r²SCAN+rVV10 gives ThK2SeS2 (#12) an effective hole mass 5° away from the [101] direction of 2.7 m_0, an effective hole mass parallel to b of 2.8 m_0 and an effective hole mass 3° away from the [10−1] direction of 7.3 m_0.

r²SCAN+rVV10 gives mercury cadmium chloride (HgCdCl4) (#12) an effective hole mass parallel to b of 1.2 m_0, a mh* (13° from a) of 2.0 m_0 and a hole effective mass mh* at 13° from the (001) normal of 7.6 m_0.